Calculated properties

According to HSE06-D3(BJ)//r2SCAN+rVV10, the reaction O-AlMe(OiPr)* + N2H4 → O-Al(OiPr)(NHNH2)* + CH4 (co-reactant's ligand exchange; following O-H* + AlMe2(OiPr) → O-AlMe(OiPr)* + CH4; the grafted Al is bonded to one O and one OH of the surface) on α-cristobalite SiO2(101) with 4.9 single silanols per nm² (1.63 nm² cell) has a computed gap of the thin slab with its surface states (before the step) of 6.22 eV, a highest occupied level of the slab (before the step, relative to vacuum) of -7.50 eV, a lowest unoccupied level of the slab (before the step, relative to vacuum) of -1.28 eV, a computed gap of the thin slab with its surface states (at the transition state) of 5.82 eV, a computed gap of the thin slab with its surface states (after the step, with any gaseous product gone) of 4.96 eV and a highest occupied level of the slab (after the step, with any gaseous product gone, relative to vacuum) of -6.07 eV.